Computed values

According to DD-r²SCAN, a defect pair of a B substitutional and the Si self-interstitial in silicon (net spin 1 μB at charge 0 and 0 μB at charge -1) (remark: one charge is never the lowest (negative U); such barriers missed their lab check, and real ones can be far lower) has a classical thermal barrier for electron capture from the 1D configuration-coordinate model, starting charge state 0 of 0.02 eV, an Eb (Marcus), electron capture, q = 0 of 0.01 eV and a Marcus activation energy for hole capture by the defect in charge state -1 of 0.35 eV. At the r2SCAN level, Be on Ga's site next to a vacancy of Ga in wurtzite GaN (P63mc) (net spin 1 μB at charge +1 and 0 μB at charge 0, in a metastable form at charge 0) (remark: the same atoms are lower as another defect; a lower electronic state was found; from an extrapolated curve; such barriers missed their lab check, and real ones can be far lower) shows a classical hole capture barrier at charge 0 from the configuration coordinate diagram of 0.22 eV. According to HSE06, Al on Si's site next to a vacancy of N in beta-Si3N4 (P63/m) (on the N site with 3 Si neighbours at a mean 1.73 Å, net spin 0 μB at charge 0 and 1 μB at charge -1) (remark: from an extrapolated curve; such barriers missed their lab check, and real ones can be far lower) has a classical thermal barrier for electron capture from the 1D configuration-coordinate model, starting charge state 0 of 0.26 eV. At the HISS level, a defect pair of Ti on the Hf site and N at an interstitial site in m-hafnium oxide (net spin 1 μB at charge -2 and 0 μB at charge -3, in a metastable form at charge -2) (remark: one charge is never the lowest (negative U); the same atoms are lower as another defect; the host also self-traps holes; from an extrapolated curve; such barriers missed their lab check, and real ones can be far lower) shows a classical hole capture barrier at charge -3 from the configuration coordinate diagram of 0.46 eV. According to DD-r²SCAN, a missing Ge atom in quartz-type germanium dioxide (net spin 1 μB at charge -1 and 0 μB at charge -2, in a metastable form at charge -1) (remark: one charge is never the lowest (negative U); the carrier changes its orbital on the way; one vibration describes it poorly; such barriers missed their lab check, and real ones can be far lower) has a classical thermal barrier for electron capture from the 1D configuration-coordinate model, starting charge state -1 of 0.57 eV, an Eb (Marcus), electron capture, q = -1 of 0.07 eV and a Marcus activation energy for hole capture by the defect in charge state -2 of 0.91 eV. According to DD-r²SCAN, a defect pair of O on the N site and H at an interstitial site in aluminum nitride (net spin 0 μB at charge +2 and 1 μB at charge +1, in a metastable form at charge +2) (remark: one charge is never the lowest (negative U); the pair isn't bound at some charges; the carrier changes its orbital on the way; one vibration describes it poorly; from an extrapolated curve; such barriers missed their lab check, and real ones can be far lower) has a classical thermal barrier for electron capture from the 1D configuration-coordinate model, starting charge state +2 of 0.00 eV, an Eb (Marcus), electron capture, q = +2 of 0.02 eV and a Marcus activation energy for hole capture by the defect in charge state +1 of 0.01 eV. According to HISS, a defect pair of Mg on the Al site and H at an interstitial site in alpha-alumina (No. 167) (net spin 1 μB at charge -1 and 0 μB at charge -2, in a metastable form at charge -1) (remark: one charge is never the lowest (negative U); the pair isn't bound at some charges; such barriers missed their lab check, and real ones can be far lower) has a classical thermal barrier for electron capture from the 1D configuration-coordinate model, starting charge state -1 of 0.08 eV, an Eb (Marcus), electron capture, q = -1 of 0.06 eV and a Marcus activation energy for hole capture by the defect in charge state -2 of 0.93 eV. At the HSE06 level, Cr on the La site in hexagonal lanthanum oxide (net spin 3 μB at charge 0 and 4 μB at charge -1) (remark: the carrier changes its orbital on the way; one vibration describes it poorly; from an extrapolated curve; such barriers missed their lab check, and real ones can be far lower) shows a classical thermal barrier for electron capture from the 1D configuration-coordinate model, starting charge state 0 of 0.07 eV. According to DD-r²SCAN, Mg on Si's site next to a vacancy of Si in 4H-SiC (P63mc) (on the quasi-cubic site of Si and the quasi-cubic site of Si, net spin 1 μB at charge -1 and 2 μB at charge -2, in a metastable form at charge -2) (remark: the same atoms are lower as another defect; may be a broken-symmetry spin state; the spin is unsure; the pair isn't bound at some charges; one vibration describes it poorly; from an extrapolated curve; such barriers missed their lab check, and real ones can be far lower) has a classical hole capture barrier at charge -2 from the configuration coordinate diagram of 2.45 eV. According to DD-r²SCAN, O on the As site in aluminum arsenide (net spin 1 μB at charge 0 and 0 μB at charge -1) (remark: one vibration describes it poorly; from an extrapolated curve; such barriers missed their lab check, and real ones can be far lower) has a classical hole capture barrier at charge -1 from the configuration coordinate diagram of 0.32 eV. According to HISS, Pb on the Mg site in magnesium oxide (net spin 0 μB at charge +2 and 1 μB at charge +1) (remark: such barriers missed their lab check, and real ones can be far lower) has a classical thermal barrier for electron capture from the 1D configuration-coordinate model, starting charge state +2 of 0.97 eV, an Eb (Marcus), electron capture, q = +2 of 0.98 eV, a classical hole capture barrier at charge +1 from the configuration coordinate diagram of 0.90 eV and a Marcus activation energy for hole capture by the defect in charge state +1 of 0.68 eV. At the DD-r²SCAN level, Al on the Ti site in rutile (titanium dioxide) (net spin 1 μB at charge 0 and 0 μB at charge -1) (remark: depends on the cell's size; the host also self-traps holes; from an extrapolated curve; such barriers missed their lab check, and real ones can be far lower) shows a classical hole capture barrier at charge -1 from the configuration coordinate diagram of 0.15 eV and a Marcus activation energy for hole capture by the defect in charge state -1 of 0.15 eV. According to HISS, Se on the O site in monoclinic zirconia (on the O site with 3 Zr neighbours at a mean 2.09 Å, net spin 0 μB at charge 0 and 1 μB at charge -1) (remark: from an extrapolated curve; such barriers missed their lab check, and real ones can be far lower) has a classical thermal barrier for electron capture from the 1D configuration-coordinate model, starting charge state 0 of 0.06 eV and an Eb (Marcus), electron capture, q = 0 of 0.07 eV. According to HSE06, a defect pair of Al on the Si site and Zr on the Si site in α-quartz silica (No. 154) (net spin 1 μB at charge 0 and 0 μB at charge -1) (remark: the pair isn't bound at some charges; from an extrapolated curve; such barriers missed their lab check, and real ones can be far lower) has a classical thermal barrier for electron capture from the 1D configuration-coordinate model, starting charge state 0 of 2.41 eV and a classical hole capture barrier at charge -1 from the configuration coordinate diagram of 0.16 eV. According to r2SCAN, a defect pair of Ca on the Ga site and a missing Ga atom in monoclinic gallium oxide (on the Ga site with 4 O neighbours at a mean 1.84 Å and the Ga site with 6 O neighbours at a mean 2.00 Å, net spin 2 μB at charge 0 and 1 μB at charge -1) (remark: the same atoms are lower as another defect; the spin is unsure; from an extrapolated curve; such barriers missed their lab check, and real ones can be far lower) has a classical thermal barrier for electron capture from the 1D configuration-coordinate model, starting charge state 0 of 0.34 eV. At the HISS level, La on the Zr site in ordered Hf₀.₅Zr₀.₅O₂ (No. 7) (net spin 1 μB at charge 0 and 0 μB at charge -1) (remark: the same atoms are lower as another defect; such barriers missed their lab check, and real ones can be far lower) shows a classical thermal barrier for electron capture from the 1D configuration-coordinate model, starting charge state 0 of 1.48 eV and an Eb (Marcus), electron capture, q = 0 of 2.37 eV. According to DD-r²SCAN, Fe on the Hf site in zircon-type hafnium silicate (net spin 7 μB at charge +1 and 6 μB at charge 0, in a metastable form at charge +1) (remark: the spin is unsure; from an extrapolated curve; such barriers missed their lab check, and real ones can be far lower) has a classical hole capture barrier at charge 0 from the configuration coordinate diagram of 0.01 eV and a Marcus activation energy for hole capture by the defect in charge state 0 of 0.02 eV. According to DD-r²SCAN, a defect pair of a Ga-on-Zn antisite and the O self-interstitial in IGZO (No. 10) (with its cations ordered, net spin 1 μB at charge 0 and 0 μB at charge -1) (remark: one charge is never the lowest (negative U); such barriers missed their lab check, and real ones can be far lower) has a classical thermal barrier for electron capture from the 1D configuration-coordinate model, starting charge state 0 of 0.00 eV, an Eb (Marcus), electron capture, q = 0 of 0.00 eV, a classical hole capture barrier at charge -1 from the configuration coordinate diagram of 0.38 eV and a Marcus activation energy for hole capture by the defect in charge state -1 of 0.07 eV. According to r2SCAN, a missing As atom in cubic boron arsenide (net spin 1 μB at charge 0 and 0 μB at charge -1) (remark: the same atoms are lower as another defect; the spin is unsure; may be a broken-symmetry spin state; such barriers missed their lab check, and real ones can be far lower) has a classical thermal barrier for electron capture from the 1D configuration-coordinate model, starting charge state 0 of 1.66 eV, an Eb (Marcus), electron capture, q = 0 of 1.32 eV and a Marcus activation energy for hole capture by the defect in charge state -1 of 2.18 eV. According to HISS, H at an interstitial site in calcium fluoride (No. 225) (net spin 0 μB at charge +1 and 1 μB at charge 0) (remark: one charge is never the lowest (negative U); one vibration describes it poorly; from an extrapolated curve; such barriers missed their lab check, and real ones can be far lower) has a classical thermal barrier for electron capture from the 1D configuration-coordinate model, starting charge state +1 of 0.62 eV and an Eb (Marcus), electron capture, q = +1 of 0.41 eV. At the HSE06 level, Bi on the Si site in sinoite (disilicon dinitride oxide) (net spin 1 μB at charge 0 and 0 μB at charge -1) (remark: such barriers missed their lab check, and real ones can be far lower) shows a classical hole capture barrier at charge -1 from the configuration coordinate diagram of 0.84 eV and a Marcus activation energy for hole capture by the defect in charge state -1 of 0.44 eV. At the HSE06 level, Cu on Y's site in cubic Y2O3 (Ia-3) (on the Y site with 6 O neighbours at a mean 2.28 Å, net spin 1 μB at charge -1 and 0 μB at charge -2) (remark: it has rearranged away from the named sites; such barriers missed their lab check, and real ones can be far lower) shows a classical thermal barrier for electron capture from the 1D configuration-coordinate model, starting charge state -1 of 0.09 eV and an Eb (Marcus), electron capture, q = -1 of 0.05 eV. At the HSE06 level, vanadium (V, which isn't a vacancy) on Ti's site in tetragonal SrTiO3 (I4/mcm) (net spin 1 μB at charge 0 and 2 μB at charge -1) (remark: the carrier changes its orbital on the way; depends on the cell's size; may include a distortion of the host itself; such barriers missed their lab check, and real ones can be far lower) shows a classical thermal barrier for electron capture from the 1D configuration-coordinate model, starting charge state 0 of 0.02 eV, an Eb (Marcus), electron capture, q = 0 of 0.02 eV and a Marcus activation energy for hole capture by the defect in charge state -1 of 0.51 eV. According to DD-r²SCAN, Au on the Zn site in zinc oxide (net spin 1 μB at charge +2 and 0 μB at charge +1) (remark: such barriers missed their lab check, and real ones can be far lower) has a classical thermal barrier for electron capture from the 1D configuration-coordinate model, starting charge state +2 of 1.40 eV, an Eb (Marcus), electron capture, q = +2 of 1.75 eV, a classical hole capture barrier at charge +1 from the configuration coordinate diagram of 0.01 eV and a Marcus activation energy for hole capture by the defect in charge state +1 of 0.01 eV.